Computed values

crystal & space group & theory & avg. NN distance at the P site (5 neighbors) [angstrom] \\
\hline
K$_{2}$PBr$_{5}$ & C2, #5 & DFT (r2SCAN) & 2.527 \\
SrP2O6 & C2/m & DFT (r2SCAN) & 1.706 \\